DFT results

Mg-substituted ZnO in the layered hexagonal phase, kept flat, with Mg at 50% cation-site occupancy, εxx = εyy = +1% referred to the wurtzite phase's (0001) plane, one SQS realization, Zn₂₄Mg₂₄O₄₈ by r²SCAN+rVV10 → effective coordination number of Zn 3.6, mean bond length of Zn 1.923 Å, effective coordination number of Mg 4.1, mean bond length of Mg 1.943 Å, effective coordination number of O 3.8, mean bond length of O 1.934 Å
zinc and silicon co-doped Al₀.₇₅Sc₀.₂₅N, hexagonal BN-like polymorph with planarity enforced, 8.33% and 8.33% of cation sites respectively, no applied stress, one SQS realization with cell contents Al₂₈Sc₁₂Si₄Zn₄N₄₈ by r²SCAN+rVV10 → effective coordination number of Zn 4.5, mean bond length of Zn 2.081 Å, effective coordination number of N 4.3, mean bond length of N 1.979 Å
wurtzite ZnO with Be on 50% of the cation sites, stress-free, one quasi-random Zn24Be24O48 cell by r²SCAN+rVV10 → effective coordination number of Zn 4.0, mean bond length of Zn 1.941 Å, effective coordination number of Be 3.9, mean bond length of Be 1.680 Å, effective coordination number of O 3.3, mean bond length of O 1.756 Å
beryllium-doped wurtzite ZnO (25% of cation sites), (0001)-oriented film at -3% biaxial strain, single Zn₃₆Be₁₂O₄₈ special quasirandom structure by r²SCAN+rVV10 → effective coordination number of Zn 4.0, mean bond length of Zn 1.940 Å, effective coordination number of Be 3.9, mean bond length of Be 1.653 Å, effective coordination number of O 3.4, mean bond length of O 1.815 Å